Ca3 Cd1 O5 Sr1 in Immm, #71; r²SCAN; compression modulus: 95 GPa
Ni7Al6Si2 in R-3m; r²SCAN; compression modulus: 175 GPa